Simulation summary

When hexagonal W$_{3}$Mn$_{3}$Pt$_{2}$ [No. 187] is calculated with DFT (PBEsol), the volume per atom is 13.7 Å^3/atom.